TASK predicts that oxygen vacancy near the interface of (0001)-oriented GaN with Al2O3 (3.2 Å into the amorphous Al2O3 from interface 2, the N face, (000-1), of GaN against Al2O3, at a site bonded to 3 Al) (remark: one site in one model; the glass itself may hold the carrier; the same calculation in HSE06 missed its lab check) has an E_t − E_v (+1/0), GaN of 2.94 eV.
TASK gives an O vacancy near the interface of SiO2 on the polar faces of GaN (1.4 Å into the amorphous SiO2 from interface 2, the N face, (000-1), of GaN against SiO2, at a site bonded to 2 Si) (remark: one site in one model; one charge is only metastable; includes a wider rearrangement of the stack; not converged with the cell's size; the same calculation in HSE06 missed its lab check) an E_t − E_v (+2/+1), GaN of 3.51 eV.
DFT (r2SCAN) gives a Si dangling bond (backed by three N) with P in place of the Si near the interface of Si3N4 on the polar faces of GaN (1.0 Å into the amorphous Si3N4 from interface 2, the N face, (000-1), of GaN against Si3N4) (remark: one site in one model; a metastable level in HSE06; the glass itself may hold the carrier; a nearby site is lower; a lower state of another sort isn't counted; the same calculation in HSE06 missed its lab check) an E_t − E_v (+2/+1), GaN of 0.77 eV.